* trigonal HfTiN [P3m1]: r2SCAN atomic volume 14.0 Å3/atom
* Nb2TiMo4 [R3m]: HSEsol density of states N(E) averaged over approximately EF ± 0.2 eV 0.689 states/eV per atom
* rhombohedral AuInSe₂ [R3̄m]: PBEsol heat of formation -0.24 eV/atom
* rhombohedral Bi2Te3 [R-3m], -2.4% uniaxial strain along [1-100]: HLE16 calculated direct gap Eg,dir 0.961 eV [measured: unstrained Bi2Te3 (R-3m): smallest direct gap 0.18 eV]
* WTi3Si2Ge2 [Pmmm]: MACE-MPA-0 (machine-learned potential) heat of formation -0.28 eV/atom
* tetragonal MgCu [P4/mmm], at the lattice parameters of MgNi: HSE06 min. optical phonon freq. at Γ (imag. as negative) 278.1 cm⁻¹
* tetragonal ordered Sc₀.₅Al₀.₅N [P4/mmm], -0.8% biaxial strain parallel to (001): N12 strain energy 2.008 meV atom⁻¹, average in-plane normal stress (+ tensile, − compressive) -3.986 GPa
* Be2Si2PSb3 [C2]: WC atomic volume 22.0 Å3/atom
* cubic NiGaSn [F4̄3m]: N12 atomic volume 17.0 Å3/atom
* monoclinic Ba₂LaBiO₆ [C2/m], ε_[010] = -4.5%, uniaxial: HSE06 calculated energy band gap 3.66 eV [measured: unstrained Ba2LaBiO6 (monoclinic double perovskite, C2/m): optical gap 1.77 eV (powder, diffuse reflectance)]
* monoclinic HfZrTiSe₅S [Cm]: r2SCAN+D3(BJ) heat of formation -1.51 eV/atom
* Ru3Rh2Al5 [P2/m]: AM05 heat of formation -0.84 eV/atom
* trigonal CdSbP [P3m1]: HSE06 (remark: doubtful) average band velocity magnitude at EF 8.211 10⁵ m/s
* orthorhombic ordered KVBr₂.₅Cl₀.₅ [Amm2], at the lattice parameters of Rb₂V₂Br₅Cl: LDA net magnetic moment μ 0.60 μ_B/atom
* cubic ErPtBi [F4̄3m], +2% biaxial strain parallel to (001): LDA+U+SOC (remark: doubtful: the cells may be in different spin or electronic states, so their differences needn't come from the stated change) density of states N(E) averaged over approximately EF ± 0.2 eV 0.862 states/eV per atom, magnitude of the largest atomic orbital magnetic moment 4.494 Bohr magnetons
* trigonal ordered Mg₀.₂₅Hg₀.₂₅Zn₀.₅Te [P3m1], -2% biaxial strain parallel to (0001): r2SCAN min. optical phonon freq. at Γ (imag. as negative) 22.91 cm⁻¹